## Hg4SSe2Te3Zn2 [Pm]
DFT (LDA) results
remark: doubtful: it includes the strain energy of another functional's geometry
mixing enthalpy with respect to Pm Hg4Zn2Se3Te3 and Pm Hg4Zn2S3Te3: -0.256 meV per atom

## Hg4Zn2SeS2Te3 [Pm]
DFT-PBEsol results
mixing enthalpy with respect to Pm Hg4Zn2Se3Te3 and Pm Hg4Zn2S3Te3: -0.833 meV per atom